r2SCAN meta-GGA gives Ba5Bi7O18 (P1) a volume of 16.9 Å³ per atom. r2SCAN meta-GGA predicts that La3Al4 (Cmcm) has a volume of 28.2 Å³ per atom.